DFT (r2SCAN) gives MnCu2SnTe3Se (Cm) a density of 5.678 g cm⁻³, an avg. NN distance rNN of 2.524 Å, an a-axis lattice constant of 8.593 Å, a unit-cell parameter b of 8.593 Å, a lattice parameter c of 7.392 Å and a conventional unit cell angle β of 125.2 degrees.
DFT (r2SCAN) predicts that NbNiAl (F-43m) has a density of 6.253 g cm⁻³, an avg. NN distance rNN of 2.488 Å, an a-axis lattice constant of 5.746 Å and a mean distance between the aluminum site and the 4 closest atoms of 2.488 Å.
DFT (r2SCAN) gives MgCdZn2Te3Se (Cm) a density of 5.090 g cm⁻³, an avg. NN distance rNN of 2.592 Å, an a-axis lattice constant of 8.752 Å, a unit-cell parameter b of 8.697 Å, a lattice parameter c of 7.629 Å and a conventional unit cell angle β of 125.0 degrees.
DFT (r2SCAN) gives CaAg2Sn (Fm-3m) a density of 7.236 g cm⁻³, an avg. NN distance rNN of 3.033 Å, an a-axis lattice constant of 7.005 Å and a mean distance between the silver site and the 10 closest atoms of 3.127 Å.
hybrid DFT (HSE06) predicts that ordered In0.25Ga0.5Al0.25P0.75Sb0.25 (Cm) has a density of 4.347 g cm⁻³, an avg. NN distance rNN of 2.448 Å, an a-axis lattice constant of 8.104 Å, a unit-cell parameter b of 8.126 Å, a lattice parameter c of 5.753 Å and a conventional unit cell angle β of 90.31 degrees.
r2SCAN+D3(BJ) gives C2H3HgClN (P21/m) a density of 4.162 g cm⁻³, an avg. NN distance rNN of 1.440 Å and an avg. 1NN shell distance (Hg site) of 2.337 Å.
DFT (r2SCAN) predicts that BaCuAs (P-6m2) has a density of 6.102 g cm⁻³, an avg. NN distance rNN of 2.797 Å, an a-axis lattice constant of 4.313 Å, a lattice parameter c of 4.660 Å and a mean distance between the copper site and the 3 closest atoms of 2.490 Å.
r2SCAN+D3(BJ) predicts that CuC2N2Te2 (P-1) has a density of 4.285 g cm⁻³, an avg. NN distance rNN of 1.502 Å, an a-axis lattice constant of 3.412 Å, a unit-cell parameter b of 5.971 Å, a lattice parameter c of 7.359 Å and an avg. 1NN shell distance (Te site) of 2.015 Å.
DFT (r2SCAN) predicts that ScPdCu2Ni2 (Imm2) has a density of 8.450 g cm⁻³, an avg. NN distance rNN of 2.522 Å, an a-axis lattice constant of 4.785 Å, a unit-cell parameter b of 4.799 Å, a lattice parameter c of 6.775 Å and a mean interatomic distance between nickel and its 6 nearest neighbouring atoms of 2.397 Å.
Experiment gives Hf2Al (I4/mcm) a density of 10.283 g/cm³ (X-ray). DFT (r2SCAN) gives Hf2Al (P63/mmc) a density of 10.77 g cm⁻³, an avg. NN distance rNN of 2.836 Å, an a-axis lattice constant of 4.818 Å, a lattice parameter c of 5.888 Å and an avg. 1NN shell distance (Hf site) of 3.071 Å.
r2SCAN+D3(BJ) predicts that zinc indate (ZnIn2O4) (R3m) has a density of 6.583 g cm⁻³, an avg. NN distance rNN of 2.050 Å, an a-axis lattice constant of 3.467 Å, a lattice parameter c of 26.10 Å and an avg. 1NN shell distance (O site) of 2.119 Å.
DFT (r2SCAN) gives Ta2W3IrAl2 (P4mm) a density of 15.16 g cm⁻³, an avg. NN distance rNN of 2.730 Å, an a-axis lattice constant of 3.294 Å, a lattice parameter c of 11.71 Å and a mean distance between the tungsten site and the 14 closest atoms of 2.929 Å.
DFT (r2SCAN) predicts that MgBe3Te4 (P-43m) has a density of 4.602 g cm⁻³, an avg. NN distance rNN of 2.521 Å, an a-axis lattice constant of 5.874 Å, a mean interatomic distance between beryllium and its 4 nearest neighbouring atoms of 2.496 Å and a mean interatomic distance between magnesium and its 4 nearest neighbouring atoms of 2.701 Å.
DFT (r2SCAN) gives PbSi7C8 (P-4m2) a density of 4.651 g cm⁻³, an avg. NN distance rNN of 1.916 Å, an a-axis lattice constant of 3.149 Å, a lattice parameter c of 18.00 Å and a mean distance between the lead site and the 4 closest atoms of 2.204 Å.
In experiments on In (I4/mmm), the density is 7.31 g/cm³ (distorted ccp). DFT (r2SCAN) predicts that indium (In) (I4/mmm) has a density of 7.257 g cm⁻³.
DFT-PBEsol predicts that Pt3Ge2 (P-3m1) has a density of 14.45 g cm⁻³, an avg. NN distance rNN of 2.515 Å, an a-axis lattice constant of 4.209 Å, a lattice parameter c of 5.472 Å and an avg. 1NN shell distance (Pt site) of 2.870 Å.